Relaxed structures from a DFT study of Zr on Ga's site in GaP (F-43m)

They can include metastable forms and reference structures, such as a clean host or a free molecule. Learned potentials proposed many of the starting structures, and made any amorphous part.

A periodic cell (Ga107P108Zr, charge -1, net moment 2 μB), relaxed in HSE06:
216
Lattice="0 0 16.3558 0 16.3559 0 -16.3559 0 0" pbc="T T T"
Ga -10.911 0 0
Ga -5.444 0 0.001
Ga -8.178 2.726 0
Ga -13.601 2.751 0.02
Ga 0.001 5.444 0
Ga -10.888 5.468 0.001
Ga -5.469 5.469 0
Ga -13.629 8.178 0
Ga -8.178 8.178 0.001
Ga -2.726 8.178 0
Ga -10.888 10.888 -0.001
Ga -5.468 10.888 0.001
Ga 0 10.911 0
Ga -8.178 13.63 0
Ga -2.751 13.601 0.02
P -14.906 1.446 1.45
P -9.542 1.363 1.363
P -4.086 1.363 1.365
P -12.238 4.119 1.366
P -6.816 4.091 1.365
P -1.363 4.086 1.365
P -14.993 6.815 1.363
P -9.533 6.823 1.367
P -4.091 6.816 1.365
P -12.265 9.54 1.364
P -6.823 9.533 1.367
P -1.363 9.542 1.363
P -4.12 12.238 1.366
P -14.992 12.269 1.364
P -9.54 12.265 1.364
P -1.446 14.907 1.45
P -12.269 14.992 1.364
P -6.815 14.993 1.363
Ga -8.178 0 2.726
Ga -10.901 2.729 2.728
Ga -5.448 2.721 2.722
Ga -2.721 5.448 2.722
Ga -13.627 5.456 2.729
Ga -8.177 5.452 2.728
Ga -10.904 8.179 2.727
Ga -5.452 8.177 2.728
Ga 0 8.178 2.726
Ga -13.634 10.907 2.721
Ga -8.179 10.904 2.727
Ga -2.729 10.901 2.728
Ga -10.907 13.634 2.722
Ga -5.456 13.627 2.729
Ga -13.602 0.017 2.754
Ga -16.336 2.751 2.755
Ga -0.017 13.602 2.754
Ga -2.751 16.336 2.755
P -12.238 1.367 4.118
P -6.816 1.365 4.091
P -1.364 1.364 4.087
P -14.99 4.119 4.118
P -9.538 4.092 4.092
P -4.088 4.088 4.088
P -12.264 6.819 4.092
P -6.815 6.815 4.091
P -1.365 6.816 4.091
P -14.992 9.54 4.091
P -9.542 9.542 4.091
P -4.092 9.538 4.092
P -1.367 12.238 4.118
P -12.268 12.268 4.088
P -6.819 12.264 4.092
P -14.992 14.992 4.087
P -9.539 14.992 4.091
P -4.119 14.99 4.118
Ga 0 0 5.445
Ga -2.721 2.721 5.448
Ga -10.906 10.906 5.45
Ga -13.634 13.634 5.449
Ga -10.888 0.001 5.468
Ga -5.468 -0.001 5.468
Ga -13.627 2.729 5.455
Ga -8.177 2.727 5.452
Ga -5.45 5.45 5.45
Ga -10.903 5.453 5.453
Ga 0.001 5.468 5.468
Ga -13.629 8.179 5.452
Ga -8.178 8.178 5.452
Ga -2.727 8.177 5.452
Ga -5.453 10.903 5.453
Ga -0.001 10.888 5.468
Ga -8.179 13.628 5.452
Ga -2.729 13.627 5.455
P -14.993 1.363 6.814
P -9.533 1.367 6.823
P -4.091 1.365 6.816
P -12.264 4.092 6.818
P -6.815 4.091 6.815
P -1.365 4.091 6.816
P -14.989 6.823 6.823
P -9.54 6.816 6.816
P -4.091 6.815 6.815
P -12.265 9.542 6.814
P -6.816 9.54 6.816
P -1.367 9.533 6.823
P -14.992 12.265 6.816
P -9.541 12.265 6.814
P -4.092 12.264 6.818
P -12.265 14.992 6.816
P -6.823 14.989 6.823
P -1.363 14.993 6.814
Ga -13.63 0 8.178
Ga -8.178 -0.001 8.177
Ga -2.726 0 8.178
Ga -10.904 2.727 8.179
Ga -5.452 2.727 8.176
Ga 0 2.726 8.178
Ga -13.628 5.452 8.179
Ga -8.178 5.452 8.178
Ga -2.727 5.452 8.176
Ga -10.904 8.178 8.178
Ga -5.452 8.178 8.178
Ga 0.001 8.178 8.177
Ga -13.628 10.904 8.177
Ga -8.178 10.904 8.178
Ga -2.727 10.904 8.179
Ga -10.904 13.628 8.177
Ga -5.452 13.628 8.179
Ga 0 13.63 8.178
P -12.265 1.365 9.539
P -6.824 1.367 9.532
P -1.362 1.362 9.542
P -14.991 4.091 9.54
P -9.541 4.091 9.541
P -4.092 4.092 9.538
P -12.265 6.815 9.541
P -6.815 6.816 9.54
P -1.367 6.824 9.532
P -14.989 9.533 9.533
P -9.54 9.54 9.54
P -4.091 9.541 9.541
P -12.264 12.264 9.537
P -6.815 12.265 9.541
P -1.365 12.265 9.539
P -14.993 14.993 9.541
P -9.533 14.989 9.533
P -4.091 14.991 9.54
Ga -10.888 -0.001 10.888
Ga -5.469 0 10.887
Ga 0 0 10.912
Ga -13.634 2.721 10.908
Ga -8.179 2.727 10.904
Ga -2.728 2.728 10.901
Ga -10.906 5.45 10.906
Ga -5.452 5.452 10.904
Ga 0 5.469 10.887
Ga -13.628 8.177 10.904
Ga -8.178 8.178 10.904
Ga -2.727 8.18 10.904
Ga -10.903 10.903 10.903
Ga -5.45 10.906 10.906
Ga 0.001 10.888 10.888
Ga -13.627 13.627 10.9
Ga -8.177 13.628 10.904
Ga -2.721 13.634 10.908
P -4.12 1.366 12.236
P -1.366 4.12 12.236
P -14.99 12.238 12.236
P -12.238 14.99 12.236
P -14.991 1.363 12.27
P -9.54 1.365 12.265
P -12.268 4.088 12.268
P -6.818 4.092 12.264
P -14.991 6.816 12.265
P -9.541 6.815 12.265
P -4.092 6.818 12.264
P -12.264 9.538 12.264
P -6.814 9.541 12.265
P -1.365 9.54 12.265
P -9.538 12.264 12.264
P -4.088 12.268 12.268
P -6.816 14.991 12.265
P -1.363 14.991 12.27
Ga -8.178 0 13.629
Ga -2.758 0.015 13.598
Ga -10.908 2.721 13.634
Ga -5.455 2.728 13.628
Ga -0.014 2.758 13.598
Ga -13.634 5.448 13.635
Ga -8.179 5.452 13.629
Ga -2.728 5.456 13.628
Ga -10.904 8.177 13.628
Ga -5.452 8.18 13.629
Ga 0 8.178 13.629
Ga -13.627 10.901 13.626
Ga -8.177 10.904 13.628
Ga -2.721 10.908 13.635
Ga -16.336 13.602 13.605
Ga -10.901 13.628 13.626
Ga -5.448 13.634 13.635
Ga -13.601 16.336 13.605
P -1.464 1.464 14.892
P -14.907 14.907 14.91
P -12.269 1.364 14.992
P -6.814 1.362 14.994
P -14.991 4.086 14.993
P -9.54 4.091 14.991
P -4.12 4.12 14.99
P -12.265 6.816 14.991
P -6.824 6.824 14.989
P -1.362 6.814 14.993
P -14.993 9.542 14.993
P -9.533 9.533 14.989
P -4.091 9.54 14.991
P -12.238 12.238 14.989
P -6.816 12.265 14.991
P -1.364 12.269 14.992
P -9.542 14.993 14.993
P -4.086 14.991 14.993
Zr -0.01 0.01 16.346
Ga -2.758 2.758 16.342
Ga -13.602 13.602 16.339

A periodic cell (Ga107P108Zr, net moment 1 μB), relaxed in HSE06:
216
Lattice="0 0 16.3558 0 16.3559 0 -16.3559 0 0" pbc="T T T"
Ga -10.904 0 0
Ga -5.451 0 0
Zr 0 0 0.006
Ga -8.178 2.727 0
Ga -2.75 2.75 0.004
Ga -10.894 5.461 -0.001
Ga -5.461 5.461 0.001
Ga 0 5.451 0
Ga -13.629 8.178 0
Ga -8.178 8.178 0
Ga -2.727 8.178 0
Ga -10.895 10.895 0.001
Ga -5.461 10.894 -0.001
Ga 0 10.904 0
Ga -13.607 13.607 0.004
Ga -8.178 13.629 0
P -9.541 1.363 1.363
P -4.088 1.36 1.367
P -12.252 4.104 1.366
P -6.816 4.09 1.363
P -1.36 4.088 1.367
P -14.993 6.815 1.363
P -9.537 6.819 1.365
P -4.09 6.816 1.363
P -12.266 9.54 1.363
P -6.819 9.537 1.365
P -1.363 9.541 1.363
P -14.996 12.267 1.367
P -9.54 12.266 1.363
P -4.104 12.252 1.366
P -12.267 14.996 1.367
P -6.815 14.993 1.363
P -14.905 1.449 1.47
P -1.449 14.905 1.47
Ga -8.178 0 2.727
Ga -10.901 2.726 2.729
Ga -5.452 2.726 2.726
Ga -13.63 5.456 2.729
Ga -8.177 5.453 2.727
Ga -2.726 5.452 2.726
Ga -10.903 8.179 2.727
Ga -5.453 8.177 2.727
Ga 0 8.178 2.727
Ga -13.63 10.903 2.726
Ga -8.179 10.903 2.727
Ga -2.726 10.901 2.729
Ga -10.903 13.63 2.726
Ga -5.456 13.63 2.729
Ga -13.59 0.003 2.775
Ga -16.353 2.764 2.774
Ga -0.003 13.59 2.775
Ga -2.764 16.353 2.774
P -12.238 1.369 4.124
P -6.817 1.364 4.09
P -1.367 1.367 4.101
P -14.988 4.117 4.123
P -9.539 4.092 4.089
P -4.089 4.089 4.089
P -12.264 6.817 4.089
P -6.815 6.815 4.089
P -1.364 6.817 4.09
P -14.992 9.539 4.09
P -9.541 9.541 4.089
P -4.092 9.539 4.089
P -1.368 12.238 4.124
P -12.267 12.267 4.089
P -6.817 12.264 4.089
P -14.989 14.989 4.101
P -9.539 14.992 4.09
P -4.117 14.988 4.122
Ga -5.47 0.002 5.47
Ga 0 0 5.458
Ga -13.626 2.73 5.463
Ga -8.177 2.729 5.451
Ga -2.729 2.729 5.459
Ga -10.902 5.454 5.452
Ga -5.453 5.453 5.451
Ga -0.002 5.47 5.47
Ga -13.627 8.179 5.451
Ga -8.178 8.178 5.452
Ga -2.729 8.177 5.451
Ga -16.353 10.885 5.471
Ga -10.903 10.903 5.451
Ga -5.454 10.902 5.452
Ga -13.627 13.627 5.459
Ga -8.178 13.627 5.451
Ga -2.73 13.626 5.463
Ga -10.885 16.353 5.471
P -14.992 1.364 6.818
P -9.531 1.367 6.822
P -4.094 1.365 6.819
P -12.262 4.094 6.819
P -6.816 4.092 6.814
P -1.365 4.094 6.819
P -14.989 6.824 6.822
P -9.54 6.816 6.815
P -4.092 6.816 6.814
P -12.264 9.54 6.813
P -6.816 9.54 6.815
P -1.367 9.531 6.822
P -14.991 12.262 6.819
P -9.54 12.264 6.813
P -4.094 12.262 6.819
P -12.262 14.991 6.819
P -6.824 14.989 6.822
P -1.364 14.992 6.818
Ga -13.626 0 8.178
Ga -8.178 0 8.178
Ga -2.729 0 8.178
Ga -10.9 2.729 8.178
Ga -5.456 2.729 8.178
Ga 0 2.729 8.178
Ga -13.626 5.456 8.179
Ga -8.178 5.453 8.178
Ga -2.729 5.456 8.178
Ga -10.903 8.178 8.178
Ga -5.453 8.178 8.178
Ga 0 8.178 8.178
Ga -13.626 10.9 8.177
Ga -8.178 10.903 8.178
Ga -2.729 10.9 8.178
Ga -10.9 13.626 8.177
Ga -5.456 13.626 8.179
Ga 0 13.626 8.178
P -12.262 1.365 9.536
P -6.824 1.367 9.534
P -1.364 1.364 9.538
P -14.991 4.094 9.537
P -9.54 4.092 9.542
P -4.094 4.094 9.537
P -12.264 6.816 9.542
P -6.816 6.816 9.541
P -1.367 6.824 9.534
P -14.989 9.532 9.534
P -9.54 9.54 9.541
P -4.092 9.54 9.542
P -12.262 12.262 9.537
P -6.816 12.264 9.542
P -1.365 12.262 9.536
P -14.992 14.992 9.537
P -9.532 14.989 9.534
P -4.094 14.991 9.537
Ga -10.886 0.002 10.886
Ga 0 0 10.898
Ga -13.626 2.73 10.896
Ga -8.178 2.729 10.905
Ga -2.73 2.73 10.893
Ga -16.354 5.47 10.886
Ga -10.903 5.453 10.905
Ga -5.454 5.454 10.904
Ga -13.627 8.178 10.905
Ga -8.178 8.178 10.904
Ga -2.729 8.178 10.904
Ga -10.902 10.902 10.904
Ga -5.453 10.903 10.905
Ga -0.002 10.886 10.886
Ga -13.626 13.626 10.892
Ga -8.178 13.627 10.905
Ga -2.73 13.626 10.896
Ga -5.469 16.354 10.886
P -4.117 1.369 12.234
P -1.369 4.117 12.234
P -14.988 12.239 12.233
P -12.239 14.988 12.233
P -14.989 1.367 12.254
P -9.539 1.364 12.265
P -12.266 4.09 12.266
P -6.817 4.092 12.266
P -14.992 6.817 12.265
P -9.541 6.815 12.267
P -4.092 6.817 12.266
P -12.264 9.54 12.267
P -6.815 9.541 12.267
P -1.364 9.539 12.265
P -9.54 12.264 12.267
P -4.09 12.266 12.266
P -6.817 14.992 12.265
P -1.367 14.989 12.254
Ga -8.178 0 13.629
Ga -2.764 0.002 13.582
Ga -10.903 2.726 13.629
Ga -5.455 2.726 13.627
Ga -0.002 2.764 13.582
Ga -13.63 5.453 13.629
Ga -8.179 5.453 13.629
Ga -2.726 5.455 13.627
Ga -10.903 8.177 13.629
Ga -5.453 8.179 13.629
Ga 0 8.178 13.629
Ga -13.63 10.901 13.627
Ga -8.177 10.903 13.629
Ga -2.726 10.903 13.629
Ga -16.353 13.592 13.582
Ga -10.901 13.63 13.627
Ga -5.453 13.63 13.629
Ga -13.592 16.353 13.582
P -1.446 1.446 14.887
P -14.912 14.912 14.887
P -12.267 1.36 14.989
P -6.815 1.363 14.993
P -14.996 4.089 14.988
P -9.54 4.09 14.992
P -4.104 4.104 14.99
P -12.266 6.816 14.992
P -6.819 6.819 14.991
P -1.363 6.815 14.993
P -14.993 9.541 14.993
P -9.537 9.537 14.991
P -4.09 9.54 14.992
P -12.253 12.253 14.991
P -6.816 12.266 14.992
P -1.36 12.267 14.989
P -9.541 14.993 14.993
P -4.089 14.996 14.988
Ga -13.604 2.751 16.35
Ga -2.751 13.605 16.35

A periodic cell (Ga107P108Zr, charge +1), relaxed in HSE06:
216
Lattice="0 0 16.3558 0 16.3559 0 -16.3559 0 0" pbc="T T T"
Ga -10.892 0 0
Ga -5.464 0 0
Ga -8.178 2.729 0
Ga -2.77 2.77 0.022
Ga -5.464 5.464 0.003
Ga 0 5.464 0
Ga -13.626 8.178 0
Ga -8.177 8.177 0
Ga -2.73 8.178 0
Ga -10.89 10.89 0.004
Ga 0 10.892 0
Ga -13.584 13.584 0.021
Ga -8.178 13.627 0
Zr -16.348 16.349 0.008
P -9.538 1.364 1.364
P -4.102 1.367 1.365
P -14.909 1.451 1.447
P -12.247 4.109 1.369
P -6.819 4.092 1.364
P -1.366 4.102 1.365
P -14.992 6.818 1.364
P -9.536 6.82 1.366
P -4.092 6.819 1.363
P -12.264 9.537 1.364
P -6.82 9.536 1.366
P -1.364 9.538 1.364
P -4.108 12.248 1.369
P -14.99 12.255 1.365
P -9.538 12.264 1.364
P -1.45 14.91 1.446
P -12.255 14.99 1.365
P -6.818 14.992 1.364
Ga -8.178 0 2.729
Ga -10.895 2.727 2.727
Ga -5.463 2.734 2.734
Ga -13.628 5.461 2.728
Ga -8.178 5.455 2.729
Ga -2.734 5.463 2.734
Ga -10.901 8.178 2.729
Ga -5.455 8.178 2.729
Ga 0 8.178 2.729
Ga -13.622 10.894 2.734
Ga -8.178 10.901 2.729
Ga -2.727 10.895 2.727
Ga -10.894 13.622 2.734
Ga -5.461 13.628 2.727
Ga -2.773 0.024 2.772
Ga -0.024 2.774 2.772
Ga -16.334 13.584 2.772
Ga -13.584 16.334 2.772
P -12.247 1.368 4.109
P -6.818 1.364 4.092
P -1.366 1.366 4.102
P -14.987 4.109 4.109
P -9.54 4.091 4.091
P -4.091 4.091 4.091
P -12.265 6.816 4.091
P -6.816 6.816 4.091
P -1.364 6.818 4.092
P -14.992 9.538 4.092
P -9.54 9.54 4.091
P -4.091 9.54 4.091
P -1.368 12.247 4.108
P -12.265 12.265 4.091
P -6.816 12.265 4.091
P -14.991 14.99 4.101
P -9.538 14.992 4.092
P -4.108 14.987 4.108
Ga -5.465 0.004 5.466
Ga 0 0 5.464
Ga -13.628 2.727 5.461
Ga -8.178 2.729 5.455
Ga -2.734 2.734 5.463
Ga -10.902 5.453 5.454
Ga -5.455 5.455 5.455
Ga -0.004 5.465 5.466
Ga -13.627 8.178 5.455
Ga -8.178 8.178 5.454
Ga -2.729 8.178 5.455
Ga -16.352 10.89 5.466
Ga -10.901 10.901 5.455
Ga -5.453 10.902 5.454
Ga -13.622 13.622 5.462
Ga -8.178 13.627 5.455
Ga -2.727 13.629 5.461
Ga -10.89 16.351 5.466
P -14.992 1.364 6.818
P -9.536 1.365 6.82
P -4.092 1.364 6.818
P -12.265 4.091 6.816
P -6.816 4.091 6.815
P -1.364 4.092 6.818
P -14.99 6.82 6.819
P -9.541 6.816 6.815
P -4.091 6.816 6.815
P -12.265 9.54 6.815
P -6.816 9.541 6.815
P -1.365 9.536 6.819
P -14.992 12.264 6.818
P -9.54 12.265 6.815
P -4.091 12.265 6.816
P -12.264 14.992 6.818
P -6.82 14.99 6.819
P -1.364 14.992 6.818
Ga -13.627 0 8.178
Ga -8.178 0 8.178
Ga -2.73 0 8.178
Ga -10.901 2.729 8.177
Ga -5.455 2.729 8.178
Ga 0 2.73 8.178
Ga -13.627 5.455 8.178
Ga -8.178 5.454 8.178
Ga -2.729 5.455 8.178
Ga -10.902 8.178 8.178
Ga -5.454 8.178 8.178
Ga 0 8.177 8.178
Ga -13.626 10.901 8.178
Ga -8.178 10.902 8.178
Ga -2.729 10.901 8.177
Ga -10.901 13.627 8.178
Ga -5.455 13.627 8.178
Ga 0 13.626 8.178
P -12.264 1.364 9.538
P -6.819 1.365 9.537
P -1.364 1.364 9.538
P -14.992 4.092 9.537
P -9.54 4.091 9.54
P -4.091 4.091 9.54
P -12.265 6.816 9.54
P -6.816 6.816 9.54
P -1.366 6.819 9.537
P -14.99 9.536 9.536
P -9.541 9.541 9.54
P -4.091 9.54 9.54
P -12.265 12.265 9.54
P -6.816 12.265 9.54
P -1.364 12.264 9.538
P -14.992 14.992 9.538
P -9.536 14.99 9.536
P -4.092 14.992 9.537
Ga -10.891 0.004 10.89
Ga 0 0 10.892
Ga -13.622 2.734 10.893
Ga -8.177 2.729 10.901
Ga -2.728 2.728 10.895
Ga -16.352 5.465 10.891
Ga -10.901 5.455 10.901
Ga -5.454 5.454 10.902
Ga -13.627 8.178 10.901
Ga -8.178 8.178 10.902
Ga -2.729 8.178 10.901
Ga -10.902 10.903 10.902
Ga -5.455 10.901 10.901
Ga -0.004 10.891 10.89
Ga -13.629 13.628 10.895
Ga -8.178 13.627 10.901
Ga -2.734 13.622 10.893
Ga -5.464 16.352 10.891
P -4.107 1.369 12.249
P -1.369 4.107 12.249
P -14.987 12.248 12.248
P -12.248 14.987 12.247
P -14.991 1.367 12.254
P -9.538 1.364 12.263
P -12.265 4.091 12.265
P -6.816 4.091 12.264
P -14.992 6.819 12.263
P -9.54 6.816 12.265
P -4.091 6.817 12.264
P -12.265 9.54 12.265
P -6.816 9.54 12.265
P -1.364 9.538 12.263
P -9.54 12.265 12.265
P -4.091 12.265 12.265
P -6.819 14.992 12.264
P -1.366 14.991 12.254
Ga -13.584 0.024 13.583
Ga -8.178 0 13.626
Ga -10.893 2.734 13.622
Ga -5.46 2.728 13.628
Ga -16.334 2.77 13.586
Ga -13.622 5.463 13.621
Ga -8.177 5.455 13.627
Ga -2.728 5.461 13.628
Ga -10.901 8.178 13.627
Ga -5.455 8.177 13.627
Ga 0 8.178 13.626
Ga -13.629 10.896 13.628
Ga -8.178 10.901 13.627
Ga -2.734 10.894 13.622
Ga -10.895 13.629 13.628
Ga -5.463 13.623 13.622
Ga -0.024 13.584 13.583
Ga -2.77 16.334 13.586
P -1.439 1.439 14.917
P -14.91 14.91 14.906
P -12.254 1.366 14.99
P -6.818 1.364 14.992
P -14.991 4.102 14.989
P -9.538 4.092 14.992
P -4.107 4.107 14.987
P -12.264 6.818 14.992
P -6.819 6.819 14.99
P -1.364 6.818 14.992
P -14.992 9.538 14.992
P -9.536 9.536 14.99
P -4.092 9.538 14.992
P -12.247 12.247 14.987
P -6.818 12.264 14.992
P -1.366 12.254 14.99
P -9.538 14.992 14.992
P -4.102 14.991 14.99
Ga -13.583 2.774 16.332
Ga -2.773 13.584 16.332
Ga -10.89 5.465 16.352
Ga -5.465 10.891 16.352

A periodic cell (Ga107P108Zr, charge +1), relaxed in HSE06:
216
Lattice="0 0 16.3558 0 16.3559 0 -16.3559 0 0" pbc="T T T"
Ga -10.892 0 0
Ga -5.464 0 0
Ga -8.178 2.73 0
Ga -2.77 2.77 0.022
Ga -5.464 5.465 0.004
Ga 0 5.464 0
Ga -13.627 8.178 0
Ga -8.178 8.178 0
Ga -2.729 8.178 0
Ga -10.89 10.89 0.004
Ga 0 10.892 0
Ga -13.584 13.584 0.021
Ga -8.178 13.627 0
Zr -16.348 16.348 0.008
P -9.538 1.364 1.364
P -4.102 1.366 1.365
P -14.91 1.451 1.446
P -12.248 4.109 1.369
P -6.819 4.092 1.363
P -1.366 4.102 1.365
P -14.992 6.818 1.364
P -9.536 6.82 1.366
P -4.092 6.819 1.363
P -12.264 9.538 1.364
P -6.82 9.537 1.366
P -1.364 9.538 1.364
P -4.109 12.248 1.369
P -14.991 12.255 1.365
P -9.538 12.264 1.364
P -1.451 14.91 1.446
P -12.255 14.991 1.365
P -6.818 14.992 1.364
Ga -8.178 0 2.729
Ga -10.895 2.728 2.727
Ga -5.463 2.734 2.733
Ga -13.629 5.461 2.727
Ga -8.178 5.455 2.729
Ga -2.734 5.463 2.733
Ga -10.901 8.178 2.729
Ga -5.455 8.178 2.729
Ga 0 8.178 2.729
Ga -13.623 10.894 2.733
Ga -8.178 10.901 2.729
Ga -2.728 10.895 2.727
Ga -10.894 13.623 2.733
Ga -5.461 13.629 2.727
Ga -2.774 0.024 2.772
Ga -0.024 2.774 2.772
Ga -16.335 13.584 2.772
Ga -13.584 16.335 2.772
P -12.247 1.369 4.109
P -6.818 1.364 4.092
P -1.366 1.366 4.102
P -14.987 4.109 4.108
P -9.54 4.091 4.091
P -4.091 4.091 4.091
P -12.265 6.817 4.091
P -6.816 6.816 4.091
P -1.364 6.818 4.092
P -14.992 9.538 4.092
P -9.541 9.541 4.091
P -4.091 9.54 4.091
P -1.369 12.247 4.108
P -12.265 12.265 4.091
P -6.816 12.265 4.091
P -14.991 14.991 4.101
P -9.538 14.992 4.092
P -4.109 14.987 4.108
Ga -5.465 0.004 5.465
Ga 0 0 5.464
Ga -13.629 2.728 5.461
Ga -8.178 2.729 5.455
Ga -2.734 2.734 5.462
Ga -10.902 5.454 5.453
Ga -5.455 5.455 5.455
Ga -0.004 5.466 5.465
Ga -13.627 8.178 5.454
Ga -8.178 8.178 5.454
Ga -2.729 8.179 5.455
Ga -16.352 10.891 5.465
Ga -10.901 10.902 5.454
Ga -5.454 10.902 5.453
Ga -13.623 13.623 5.462
Ga -8.178 13.627 5.454
Ga -2.728 13.629 5.461
Ga -10.89 16.352 5.465
P -14.992 1.364 6.818
P -9.536 1.366 6.82
P -4.092 1.364 6.818
P -12.265 4.091 6.816
P -6.816 4.091 6.815
P -1.364 4.093 6.818
P -14.99 6.82 6.819
P -9.541 6.816 6.815
P -4.091 6.816 6.815
P -12.265 9.541 6.815
P -6.816 9.541 6.815
P -1.366 9.536 6.82
P -14.992 12.264 6.818
P -9.541 12.265 6.815
P -4.091 12.265 6.816
P -12.264 14.992 6.818
P -6.82 14.99 6.819
P -1.364 14.992 6.818
Ga -13.627 0 8.178
Ga -8.178 0 8.178
Ga -2.729 0 8.178
Ga -10.901 2.729 8.177
Ga -5.455 2.729 8.178
Ga 0 2.73 8.178
Ga -13.627 5.455 8.178
Ga -8.178 5.454 8.178
Ga -2.729 5.455 8.178
Ga -10.902 8.178 8.178
Ga -5.454 8.178 8.178
Ga 0 8.178 8.178
Ga -13.627 10.901 8.178
Ga -8.178 10.902 8.178
Ga -2.729 10.901 8.177
Ga -10.901 13.627 8.178
Ga -5.455 13.627 8.178
Ga 0 13.627 8.178
P -12.264 1.364 9.537
P -6.819 1.366 9.537
P -1.364 1.364 9.538
P -14.992 4.092 9.537
P -9.54 4.091 9.54
P -4.091 4.091 9.54
P -12.265 6.816 9.54
P -6.816 6.816 9.54
P -1.366 6.819 9.537
P -14.99 9.537 9.536
P -9.541 9.541 9.54
P -4.091 9.54 9.54
P -12.265 12.265 9.539
P -6.816 12.265 9.54
P -1.364 12.264 9.537
P -14.992 14.992 9.538
P -9.536 14.99 9.536
P -4.092 14.992 9.537
Ga -10.891 0.004 10.89
Ga 0 0 10.892
Ga -13.623 2.734 10.893
Ga -8.177 2.729 10.901
Ga -2.728 2.728 10.895
Ga -16.352 5.464 10.891
Ga -10.901 5.455 10.901
Ga -5.454 5.454 10.902
Ga -13.627 8.178 10.901
Ga -8.178 8.178 10.902
Ga -2.729 8.178 10.901
Ga -10.902 10.902 10.902
Ga -5.455 10.901 10.901
Ga -0.004 10.891 10.89
Ga -13.628 13.629 10.895
Ga -8.178 13.627 10.901
Ga -2.734 13.623 10.893
Ga -5.464 16.352 10.891
P -4.107 1.369 12.249
P -1.369 4.107 12.249
P -14.987 12.248 12.247
P -12.248 14.987 12.247
P -14.991 1.366 12.254
P -9.538 1.364 12.263
P -12.265 4.091 12.265
P -6.816 4.091 12.264
P -14.992 6.819 12.263
P -9.54 6.816 12.265
P -4.091 6.816 12.265
P -12.265 9.54 12.265
P -6.816 9.541 12.265
P -1.364 9.538 12.263
P -9.54 12.265 12.265
P -4.091 12.265 12.265
P -6.819 14.992 12.263
P -1.366 14.991 12.254
Ga -13.583 0.024 13.582
Ga -8.178 0 13.626
Ga -10.894 2.734 13.622
Ga -5.46 2.728 13.628
Ga -16.334 2.77 13.586
Ga -13.623 5.463 13.622
Ga -8.178 5.455 13.627
Ga -2.728 5.46 13.628
Ga -10.901 8.179 13.627
Ga -5.455 8.178 13.627
Ga 0 8.178 13.626
Ga -13.629 10.895 13.628
Ga -8.178 10.901 13.627
Ga -2.734 10.894 13.622
Ga -10.895 13.629 13.628
Ga -5.463 13.623 13.622
Ga -0.024 13.583 13.582
Ga -2.77 16.334 13.586
P -1.439 1.439 14.917
P -14.91 14.91 14.905
P -12.254 1.366 14.99
P -6.818 1.364 14.992
P -14.991 4.102 14.989
P -9.538 4.093 14.992
P -4.107 4.107 14.987
P -12.264 6.818 14.992
P -6.819 6.819 14.99
P -1.364 6.818 14.992
P -14.992 9.538 14.992
P -9.536 9.536 14.99
P -4.092 9.538 14.992
P -12.247 12.247 14.987
P -6.818 12.264 14.992
P -1.366 12.254 14.99
P -9.538 14.992 14.992
P -4.102 14.991 14.989
Ga -13.583 2.774 16.332
Ga -2.774 13.583 16.332
Ga -10.891 5.466 16.352
Ga -5.465 10.891 16.352
